According to ωB97M-V/C-PCM//B3LYP-D4, the aqueous oxidation of the Si-B bond of SiH2(OH)-BH3⁻ (a cluster model of boron-doped silicon) by ClO⁻ (3 further explicit waters, etchant at 1 mol/L, one-step oxidation) (remark: this method missed its lab check; continuum solvation is poor at so high a charge; only the oxidant's O transfer was searched, and its Cl transfer may be much faster) has a Gibbs energy barrier at 25 °C (largest rise from the reactants or any minimum reached first) of 85.6 kJ/mol and a log10 of the Eyring rate per bond in s⁻¹ (25 °C, 1 mol/L of etchant) of -2.2.
According to HSE06-D3//r2SCAN+rVV10, RuCp2 adsorbed on β-Si3N4(10-10) with 4.5 NH2 and 4.5 NH per nm² (coverage 0.76 per nm², intact) (remark: not checked against measurements) has an adsorption energy (negative if bound) of -0.97 eV.
According to optB88-vdW//rev-vdW-DF2, PF₃-precovered Ru(0001) (2.9 PF₃ per nm²) with adsorbed O₂ (1.02 nm² cell) (remark: the same calculation in rev-vdW-DF2 missed its lab check on clean surfaces; an adsorbed state may be short-lived) has an adsorption energy (negative if bound) of -2.29 eV.
According to HSE06, As on the Ga site complexed with O at the As position in zincblende GaAs (charge 0, spin 1/2, about C3v symmetry) (remark: this charge is never the stable one; the cell is far too small for this state) has a net spin on all the As atoms of 0.45 electrons, a net spin on all the Ga atoms of 0.51 electrons and a net spin on all the O atoms of 0.04 electrons.
According to HISS + one-dimensional multiphonon theory with HSE06 coupling, F at the O position in α-quartz GeO₂ in P3₁21 (net spin 1 μB at charge 0 and 0 μB at charge -1, in a metastable form at charge 0) (remark: one charge is never the lowest (negative U); it has rearranged away from the named sites; one vibration describes it poorly; near or past the s-wave limit, so it only shows fast capture; such values missed their lab check badly, and real capture can be far faster) has a direct multiphonon capture cross-section at 300 K (electron capture at charge 0) of 6.2e-13 cm².
At the r2SCAN level, a Ga atom (bonded to 5 O; to 6 O without the defect; 3.84 Å from the defect) at an O vacancy (charge +2; the missing O was bonded to 4 Ga; nearest metals Ga at 2.1 Å, Ga at 2.1 Å, Ga at 2.3 Å, Ga at 2.4 Å and Ga at 3.1 Å) in non-crystalline Ga₂O₃ (remark: such values missed their lab check; a learned potential made the glass) shows a quadrupole coupling C_Q of ⁷¹Ga of -14.1 MHz and a field-gradient asymmetry η of 0.47.
At the ωB97X-D3(BJ) level, gaseous MnCp(C2H4)(CO)2 (name: dicarbonyl(cyclopentadienyl)(ethylene)manganese) shows a zero-point energy of 4.337 eV.
According to PBEsol on r2SCAN geometries, an extra Sb atom in amorphous AlN (charge 0, mean over cells' lowest sites) (remark: not checked against measurements; a learned potential made the glass; charge or spin leaves the guest in some cells; the glass settled further in some cells) has a solution energy (against bulk Sb) of 2.74 eV and a solution energy (against a free Sb atom) of -0.36 eV.
At the RPBE//r2SCAN+rVV10 level, the etch step (*Ge)GeF3 + HF(g) + NH3(g) → *GeH + GeF4(g) + NH3(g) (HF breaking the last Ge-Ge back bond, with NH3 as the proton's relay; once the site has reacted with 2 HF) on H/Ge(111) at a coverage of one H on every top-layer Ge atom (1.25 nm² cell) (remark: r2SCAN+rVV10 missed its lab check on barriers; a higher saddle may lie on the way; a lower path may exist; may include the relief of strain in an etched pit; the saddle covers only a later part of the step; the saddle covers only part of the step) shows a reverse barrier (from the adsorbed products) of 0.32 eV.
At the HSE06 level, As at the N position complexed with B at the Ga position in alpha-GaN (net spin 0 μB at charge +2 and 1 μB at charge +1) shows a mass-weighted displacement ΔQ between the charge states (+2/+1) of 4.77 amu^½ Å and a largest displacement of an atom between the charge states (+2/+1) of 0.60 Å.
According to r2SCAN+rVV10//rev-vdW-DF2, the reaction Mo(CH₃NCH₂)* → Mo* + CH₃NCH₂* on Si-terminated Mo₃Si(110) precovered with 17.7 Si per nm² (1.35 nm² cell) (remark: the same calculation in rev-vdW-DF2 missed its lab check on clean surfaces' barriers; the surface itself rearranges; the barrier may be too high, as the path starts above the reactants' lowest state; the search may have missed a lower arrangement of the layer; only an estimate, as no saddle converged) has an activation barrier from the adsorbed reactant of 1.63 eV.
According to r2SCAN, Si on Y's site next to Zr on Y's site in cubic Y2O3 in Ia-3 (charge 0, C1 symmetry, atom: the defect's Si, with 3 O and 3 Y as neighbours) has an on-site force constant (stiffest axis, with all other atoms held) of 30.6 eV/Å², an on-site force constant (middle axis, with all other atoms held) of 27.9 eV/Å² and an on-site force constant (softest axis, with all other atoms held) of 21.6 eV/Å².
At the binary-encounter-Bethe (BEB) theory on G0W0 levels//ωB97X-D3(BJ) level, gaseous SnF4(NMe3) (name: tetrafluoro(trimethylamine)tin) (remark: not checked against measurements) shows an electron energy at the peak of the ionization cross section of 94 eV.
At the harmonic transition-state theory on r2SCAN+rVV10//rev-vdW-DF2 level, the reaction Ti(N(CH3)2)3(Cp)* → Ti(cyclo[CCHCHCHCH])(N(CH3)2)3* + H* on Si/Ti-terminated C54-TiSi2(131) (axes a < b < c) (remark: the same calculation in rev-vdW-DF2 missed its lab check on barriers; the barrier may be too low, as DFT didn't follow the whole path) shows a log10 of the reaction probability per collision from the gas (300 °C) of 0.0.
According to r2SCAN+rVV10, a single Al adatom on Cu(111) under 3% of biaxial compression (remark: this method missed its lab check on metal adatoms) has an adsorption energy from the free atom (negative if bound) of -3.178 eV.
At the r2SCAN level, interstitial Rh diffusion in Ta in Im3̄m (remark: this method missed its lab check) shows an energy of the highest saddle above the substitutional guest of 4.10 eV.
According to HSE06 ΔSCF, an O atom (bonded to 2 Zn at 1.85 to 1.87 Å and 1 In at 2.01 Å; 3.8 Å from the defect's centre; at the interface) at an O vacancy with added F (charge +1; 0.8 Å into the amorphous InGaZnO4 from the interface) in a stack of amorphous HfO₂/amorphous InGaZnO₄ heterostructure (remark: atoms' shifts narrowly missed their lab check; one small model of the interface; includes a wider rearrangement of the stack; atoms move off their sites) has a core-level O 1s binding-energy shift (relative to the mean line inside the atom's own layer without the defect) of -0.44 eV.
According to PBEsol on HSE06 geometries, Y at the Hf position complexed with Y at the Hf position in zircon-type HfSiO₄ (charge 0, spin 1, about C2h symmetry) has a net spin on all the Hf atoms of -0.02 electrons, a net spin on all the O atoms of 2.06 electrons, a net spin on all the Si atoms of -0.03 electrons and a net spin on all the Y atoms of -0.01 electrons.
According to ωB97X-D3(BJ), the product complex of the gas-phase protonolysis Hf(N(CH₃)₂)4 + HI → Hf(N(CH₃)₂)3I + HN(CH₃)₂ (singlet) has a H-N distance (bond that the reaction forms) of 1.02 Å and a H-N Mayer bond order (bond that the reaction forms) of 0.94.
According to rev-vdW-DF2, the Rh(hfac)(CO)₂* → Rh(CF₃C(O)CC(CF₃)O)(CO)₂* + H* step on a rhodium(111) surface precovered with 11.4 aluminum atoms per nm² (1.57 nm² cell, hfac: hexafluoroacetylacetonate) (remark: this method missed its lab check on clean surfaces' barriers; the layer has a lower arrangement that the search missed; the surface itself rearranges; the layer rearranges into a higher form than its reference, and a lower one may exist; the search may have missed a lower arrangement of the layer; it binds differently on the clean surface) has an energy of the transition state less that on the clean surface, both relative to the gas of -1.13 eV.
At the harmonic transition-state theory on optB88-vdW//rev-vdW-DF2 level, dissociation of adsorbed SiCl₄ into SiCl₃* and Cl* on Si-terminated NbSi₂(101̄2) bearing 6.5 CH₃ per nm² (1.53 nm² cell) (remark: the same calculation in rev-vdW-DF2 missed its lab check on clean surfaces' barriers; the surface itself rearranges; the barrier may be too high, as the path starts above the reactants' lowest state; may include a further rebuilding of the surface; the barrier may be too low, as DFT didn't follow the whole path; may be too fast, as any rise to the separated fragments isn't counted) shows a log10 of the forward rate constant in s⁻¹ (200 °C) of -2.2, a log10 of the forward rate constant in s⁻¹ (300 °C) of 0.5 and a log10 of the forward rate constant in s⁻¹ (400 °C) of 2.5.
According to ωB97M-V with measured sublimation enthalpies and rev-vdW-DF2's formation energy of the solid, the reaction Ni(iPr-amd)2(g) + 4 SiH3Cl(g) → NiSi2(s) + 2 CH3CH(CH3)NCHCH3(g) + 2 SiCl2(g) + 2 CH3CN(g) + C2H2(g) + 8 H2(g) (iPr-amd: N,N'-diisopropylacetamidinate) (remark: this method missed its lab check) has a reaction enthalpy at 298 K of 5.80 eV.
According to r2SCAN-D4//ωB97X-D3(BJ), the gas-phase silylation reaction Hf(N(CH₃)₂)4 + Si₂H₆ → Hf(N(CH₃)₂)3(SiH₃) + SiH₃N(CH₃)₂ (remark: not checked against measurements) has a reaction enthalpy at 298 K of 37.9 kJ/mol.
At the RPBE//rev-vdW-DF2 level, the reaction AlCpI* → AlI* + (Cp)* on Al-terminated D023-ZrAl3(110) (remark: this method puts whole depositions too far uphill) shows a reaction energy (each species adsorbed separately) of 0.08 eV.